Within HSE06, tetragonal CoCuGa$_2$ (I$\bar{4}$m2) (remark: without LO-TO splitting) is found to have a highest phonon wavenumber at q = 0 (without LO–TO splitting) of 234 cm^-1.

orthorhombic Ba$_2$Ag$_3$Ga (Pmm2) was studied in PBEsol, where its formation enthalpy equals -0.28 eV atom⁻¹.

Within Stillinger-Weber (force field), monoclinic CdZn$_4$Se$_4$Te (Cm) is found to have a cell volume per atom of 24.9 Å^3/atom.

Within rVV10, monoclinic BiSb$_3$S$_4$TeSe (Cm) is found to have an average electron effective mass of 0.62 m0.

Within SCAN, trigonal Ta$_2$Si$_3$C$_5$ (P3m1) is found to have a N(E) within ~0.2 eV of E$_F$ of 0.285 states/eV per atom.

monoclinic Zr$_2$CoSi$_2$ (C2/m) (uniaxial strain ε = -3% along [100]) was studied in r²SCAN, where its cell volume per atom equals 15.7 Å^3/atom.

Within r²SCAN, rhombohedral KScTe$_2$ (R$\bar{3}$m) is found to have a crystal density of 4.321 g/cm^3, a ⟨d$_{NN}$⟩ of 3.095 Å, a cell parameter a of 4.305 Å, a lattice parameter c of 24.38 Å and an average nearest-neighbor distance at the 3-coordinate Te site of 2.965 Å.

trigonal InGa$_3$P$_3$Sb (P3m1) ((11$\bar{2}$0)-plane biaxial strain: +1.6%) was studied in LDA, where its cell volume per atom equals 23.5 Å^3/atom.